First-principles data

rhombohedral Fe3TiO6 (space group R3), (0001) plane strained biaxially by +1% / DFT (LDA) / cell volume per atom 9.6 Å³ per atom